DFT results

crystal, case, functional, remark, Eb (polar → reversed) [meV per 5-atom cell], barrier for switching back from the reversed form [meV per 5-atom cell]
an α-In2Se3-type monolayer of GaInS3 (S-Ga-S-In-S from the bottom), "the polar form is the one with its fourfold metal below, uniform polarization reversal at fixed lattice", PBEsol, not checked against measurements, 453.16, 12.65